Computed values

DD-RSH-CAM predicts that Ca3SeC3 (space group P-6m2) has a median energy of optical transitions of 6.820 eV.

GW (G0W0@r2SCAN) predicts that CaGe2O5 (space group P-1) has a median energy of optical transitions of 12.37 eV.

DFT (PBEsol) predicts that Bi5Sb3O14 (space group #2) has a median energy of optical transitions of 5.466 eV.

HSE03 predicts that CaSnGeP2 (space group R3m) has a median energy of optical transitions of 2.864 eV.

MGGAC predicts that Sn replacing Si (Sn_{Si}) in 2H-SiC (1 in 24) has a median energy of optical transitions of 8.394 eV.

evGW0@r2SCAN predicts that Ag4SiGeS6 (space group #8) has a median energy of optical transitions of 6.689 eV.

LAK predicts that HgS (space group Pmn21) has a median energy of optical transitions of 4.409 eV.

DD-RSH-CAM gives V2NbTaPbO11 (space group #160) a median energy of optical transitions of 8.820 eV.